Calculated properties

transition-state theory on rev-vdW-DF2//r²SCAN+rVV10 predicts that the reaction Ru(tmm)(CO)3 → Ru(CO)3* + tmm* (Ru(tmm)(CO)3 = tricarbonyl(trimethylenemethane)ruthenium) at a full inhibitor layer of p-toluidine (bound by toluidine → C7H8N* + ½ H2; 4.0 per nm²), less one molecule per cell, on clean (111) facet of Cu (10 Pa gas pressure, 1.48 nm² cell) (remark: not checked against measurements; from a constrained structure, not a true saddle; the inhibitors move aside, over an unknown barrier; the top may be a constrained point on the way into the layer; with estimated vibrations) has a log10[k(250 °C)/s⁻¹] for the adsorbed precursor state reacting of 4.0.
transition-state theory on optB88-vdW//r²SCAN+rVV10 predicts that the reaction O-H* + Hf(NMe2)4 → O-Hf(NMe2)3* + HNMe2 (Hf(NMe2)4 = tetrakis(dimethylamido)hafnium) at a full inhibitor layer of pinacolborane (bound by HBpin + H* → BC6H12O2* + H2; 3.3 per nm²) on amorphous HfO2 surface bearing 6.7 OH groups per nm² (10 Pa gas pressure, 1.19 nm² cell) (remark: not checked against measurements; from a constrained structure, not a true saddle; one patch of a glass that a learned potential made; with estimated vibrations) has a log10[k(250 °C)/s⁻¹] for the adsorbed precursor state reacting of -54.7.
transition-state theory on rev-vdW-DF2//r²SCAN+rVV10 gives the reaction Ru(tmm)(CO)3 → Ru(tmm)(CO)2* + CO (Ru(tmm)(CO)3 = tricarbonyl(trimethylenemethane)ruthenium) at a full inhibitor layer of (dimethylamino)dimethyl(3,3,3-trifluoropropyl)silane (bound by SiMe2(C2H4CF3)(NMe2) + H* → SiC5H10F3* + C2H7N; 2.1 per nm²), less one molecule per cell, on amorphous SiO2 with 4.1 OH per nm² (1.45 nm² cell, gas at 10 Pa) (remark: not checked against measurements; one patch of a glass that a learned potential made; the slab has a lower form; with estimated vibrations) a log10[k(250 °C)/s⁻¹] for the adsorbed precursor state reacting of -5.6.
transition-state theory on optB88-vdW//r²SCAN+rVV10 predicts that the reaction [C5H7O2]* + RuCpEt(CO)2 → [C5H7O2]Ru(C5H5)Et(CO)* + CO (RuCpEt(CO)2 = dicarbonyl(cyclopentadienyl)(ethyl)ruthenium) at a full inhibitor layer of acetylacetone (enol) (bound by Hacac → C5H7O2* + ½ H2; 2.5 per nm²), less one molecule per cell, on clean (0001) facet of Ru (10 Pa gas pressure, 1.57 nm² cell) (remark: not checked against measurements; from a constrained structure, not a true saddle; with estimated vibrations) has a log10[k(250 °C)/s⁻¹] for the adsorbed precursor state reacting of -0.8.